Calculated properties

r2SCAN run on LiMgBe4 (F-43m) finished: r2SCAN resistivity of a square wire of width 8 nm at room temperature = 17.9 micro-ohm cm
PBEsol run on Li2PdSi2 (I4_1/amd) finished: ω_log = 21.2 meV, λ_L (clean limit) = 41 nm, clean-limit coherence length = 1160 nm, product λ⟨ω²⟩ of EPC constant and mean square phonon frequency = 328 meV²
PBEsol run on KAlSi (P4/nmm) finished: lowest principal resistivity ρ_min at room temperature (phonon scattering only) = 46.59 micro-ohm cm, electrical resistivity anisotropy ratio (max/min) = 229.89, phonon-limited electrical resistivity at 77 K from the Ziman formula = 8.91 micro-ohm cm, temperature coefficient of the phonon-limited resistivity at room temperature = 0.38 % per K, electron momentum relaxation time at room temperature (Drude model) = 14.6 fs, plasma frequency (PBEsol) = 2.19 eV
r2SCAN+rVV10 run on BiSbI2 (C2/m) finished: effective hole mass m_h* along the direction of largest mass = 0.95 m_e, energy separation to the next band at the valence band maximum = 0.66 eV, closest approach in energy of the next band to the lowest conduction band in the vicinity of the CBM = 0.23 eV, closest approach in energy of the top valence band to the next lower band around the VBM = 0.53 eV, averaged effective mass of the heavier carrier type (electron or hole) = 0.56 m_e
r2SCAN run on InAl3(BO3)4 (R32) finished: mean atomic volume = 8.8 Å^3/atom
r2SCAN run on CuSCN (P6_3mc) finished: crystal density = 2.98 g/cm³, energy relative to the most stable decomposition products = 282 meV atom⁻¹, cohesive energy E_c = 4.68 eV per atom; vs lab value: CuSCN (phase not stated): density = 2.84 g/cm³
r2SCAN+rVV10 run on K4HgAs2 (R-3m) finished: lowest optical phonon frequency ω_opt(Γ) = 37 cm-1, frequency of the highest optical mode at the Γ point (LO–TO splitting included) = 251 cm-1
HSE06 run on ScSbS3 (Pnma) finished: computed bandgap = 1.98 eV
r2SCAN run on LuNiBN (P4/nmm) finished: spectral width of the hyperbolic region = 0.00 eV, lowest of the three principal plasma energies = 4.42 eV, LSPR quality factor −ε′/ε″ (λ = 633 nm) = 0.00
an independent-particle absorption spectrum (r2SCAN, shifted to HSE06's gap) run on B4P4N4Se3 (C2/m) finished: birefringence Δn at 589 nm = 0.098, refractive index at 589 nm = 2.19, computed absorption onset offset E_onset − E_g = 0.28 eV
r2SCAN run on RbNi2Se3 (R-3m) finished: static relative permittivity = 14.8
r2SCAN+rVV10, from the optical spectrum run on Cs2PdCl5 (P4/mmm) finished: free-carrier plasma frequency ω_p = 2.16 eV
r2SCAN run on ScCo2Si2 (I4/mmm) finished: highest Γ-point phonon frequency without LO–TO splitting = 491 cm-1, lowest optical phonon frequency = 194 cm-1, Sc vibrational wavenumber (in phase with its own images) = 181 cm-1
r2SCAN run on CaNH (Pnma) finished: net spin moment = 0.00 μ_B/atom
r2SCAN run on Ag2HgSI2 (Cmc21) finished: electronic dielectric permittivity ε_el (r2SCAN meta-GGA) = 5.51
r2SCAN+rVV10 run on BaCaNCl (R3m) finished: net spin moment = 0.00 μ_B/atom